Simulation summary

* TaTi2Mo3Al2 [C2]: PBEsol E_f -0.24 eV atom⁻¹
* BaAu2Bi2 [P21/m]: r²SCAN E_f -0.57 eV atom⁻¹
* TiCoCuAl [Pmmm]: r²SCAN E_f -0.29 eV atom⁻¹
* Be2SnGeP2As2 [C2]: r²SCAN E_f -0.27 eV atom⁻¹
* VHf₃C₂Si₂ [P3m1, no. 156]: LDA (remark: doubtful: it includes the strain energy of another functional's geometry) E_f -0.74 eV atom⁻¹
* ordered Zr₀.₅Ti₃.₅CN [Imm2, no. 44]: r²SCAN E_f -1.10 eV atom⁻¹
* SnCu₂MgTe₄ [P-42m, no. 111]: HSE06 (remark: doubtful: it includes the strain energy of another functional's geometry) E_f -0.44 eV atom⁻¹
* Ti₃C₂ [R3m, no. 160]: r²SCAN E_f -0.87 eV atom⁻¹
* LuAg2In [Fm-3m]: WC (remark: doubtful: it includes the strain energy of another functional's geometry) E_f -0.36 eV atom⁻¹
* B₃N₂P [Imm2, no. 44]: r²SCAN E_f -0.60 eV atom⁻¹
* Sr3Ga3Ge2SbO14 [P321]: r²SCAN E_f -2.38 eV atom⁻¹
* ordered PbS₀.₆Te₀.₄ [I-4m2, no. 119]: LAK (remark: doubtful: it includes the strain energy of another functional's geometry) E_f -0.46 eV atom⁻¹
* RaLi₂GeSe₄ [I-42m, no. 121]: PBEsol E_f -1.12 eV atom⁻¹
* Al₄Li₃Sr₂Si [P-4m2, no. 115]: LDA (remark: doubtful: it includes the strain energy of another functional's geometry) E_f -0.17 eV atom⁻¹
* tetrarooseveltite (BiAsO₄): HSE06 E_f -1.30 eV atom⁻¹; vs measured: BiAsO4 (phase not stated): formation enthalpy -795.21 kJ/mol (298.15 K)
* Au₂IrAg₃ [P4/mmm, no. 123]: PET-OMAD-S (machine-learned potential) E_f 0.17 eV atom⁻¹
* Y3AgZn2 [P4/mmm]: r²SCAN E_f -0.39 eV atom⁻¹
* Ru₃Co [C2/m, no. 12]: HSE06 E_f 0.42 eV atom⁻¹
* BaBO₃ [P1, no. 1]: SevenNet-0 (machine-learned potential) E_f -2.43 eV atom⁻¹
* InRu₃V₂ [P4/mmm, no. 123]: rev-vdW-DF2 E_f -0.22 eV atom⁻¹
* InNaRb₂I₄ [P2/m, no. 10]: AM05 (remark: doubtful: it includes the strain energy of another functional's geometry) E_f -1.20 eV atom⁻¹
* AlIn₂N₃ [Pm, no. 6]: PBEsol E_f -0.42 eV atom⁻¹
* TlPS3 [Immm]: PET-OMAD-S (machine-learned potential) E_f -0.33 eV atom⁻¹
* WSi₂C₃ [P6₃mc, no. 186]: LDA E_f 0.12 eV atom⁻¹